r2SCAN with semicore states gives an O atom (bonded to 2 In, 1 Ga and 1 Zn at 1.87 to 2.52 Å) in amorphous InGaZnO4 (cooled at 3 K/ps) (defect-free, quenched sample 4) (remark: such values missed their lab check; a learned potential made the glass) a ¹⁷O quadrupolar coupling constant C_Q of -2.62 MHz.